1. VS2, 2D form, 180°-twisted bilayer with S in the hollow position: rSCAN electronic DOS in a window of about ±0.2 eV centered on the Fermi energy 0.152 states/eV per atom, spin polarization near the Fermi level -58.94 %, maximum site-projected spin moment 0.912 Bohr magnetons
2. V2NbCN2 (Amm2, orthorhombic): DFT-r2SCAN average volume per atom 10.0 Å³/atom
3. Sc2Nb2AuAg (Cm, monoclinic): SevenNet-0 (machine-learned potential) ΔEf -0.21 eV atom⁻¹
4. ZrSnGeSiO8 (Pm), 2 + 2 superlattice: HSE06@PBE calculated energy band gap 3.80 eV
5. Ba2SnPbAs2I2 (Pmm2, orthorhombic), superlattice period 1 + 1: DFT-PBE ΔEf -0.70 eV atom⁻¹
6. Hg2TeSe (P3m1), 1 + 1 superlattice: PBE0 (remark: doubtful: the k-mesh, or the interpolation on it, may be too coarse) calculated energy band gap 0.65 eV
7. CsKNa2Au4 (Pmmm, orthorhombic), superlattice period 1 + 1: MACE-MPA-0 (machine-learned potential) average volume per atom 29.1 Å³/atom
8. MgSnO3 (R3m): SevenNet-0+D3(BJ) (machine-learned potential) average volume per atom 11.9 Å³/atom
9. Mo2NiAg (Pmm2, orthorhombic): MACE-MPA-0 (machine-learned potential) ΔEf 0.33 eV atom⁻¹
10. AgPtCuAl (P4/mmm), 2 + 2 superlattice: DFT-PBE (remark: doubtful: the k-mesh, or the interpolation on it, may be too coarse) electronic DOS in a window of about ±0.4 eV centered on the Fermi energy 0.273 states/eV per atom
11. CdSc2Se4, 2D form, bilayer, parallel stacking, Se over Sc: PBE+D3(BJ) bilayer binding energy 0.317 J/m^2
12. PtAgCu2 (P4/mmm, tetragonal): SevenNet-0 (machine-learned potential) (remark: doubtful: it relaxed to a cell whose proportions differ from the given one's by over 8%) elastic modulus C11 216.6 GPa, elastic modulus C12 56.89 GPa, elastic modulus C13 131.6 GPa, elastic modulus C33 245.8 GPa, elastic modulus C44 58.66 GPa
13. Pt3Pb2TeS (R3m): WC electronic DOS in a window of about ±0.4 eV centered on the Fermi energy 0.306 states/eV per atom
14. NiClBr, 2D form, bilayer, parallel stacking, Cl over Ni: DFT (LDA) net spin moment 0.67 μB per atom
15. TaNb5N6 (P-62m, hexagonal): DFT-r2SCAN ΔEf -1.34 eV atom⁻¹
16. CdCl2, 2D form, two monolayers stacked with a 180° twist, chlorine above cadmium: PET-OMAD-S+D3(BJ) (machine-learned potential) bilayer binding energy 0.262 J/m^2
17. PdBrCl (P2/c, monoclinic), superlattice period 2 + 2: rev-vdW-DF2 average volume per atom 25.5 Å³/atom
18. VTaO4 (I-4m2, tetragonal): DFT-PBEsol average volume per atom 12.1 Å³/atom
19. AgIn (C2/m, monoclinic): WC electronic DOS in a window of about ±0.4 eV centered on the Fermi energy 0.326 states/eV per atom
20. ordered Ge0.5Sn0.5O2 (P2_1/m, monoclinic): DFT-PBE (remark: doubtful: it includes the strain energy of another functional's geometry) ΔEf -1.54 eV atom⁻¹
21. K2PtC2 (P-3m1, trigonal): DFT-PBE (remark: doubtful) mh* (harmonic average over directions) 0.501 mₑ
22. Pd2CoNiSi4 (P4mm, tetragonal), superlattice period 1 + 1: SevenNet-l3i5 (machine-learned potential) highest Γ-point phonon frequency of the simulation cell 409.2 cm^-1
23. CuAgIn5Sn (P4mm, tetragonal), superlattice period 1 + 1: DFT-PBEsol average volume per atom 21.9 Å³/atom
24. MgZnCd2Te4 (P-4m2, tetragonal), superlattice period 1 + 1: DFT-PBEsol average volume per atom 32.4 Å³/atom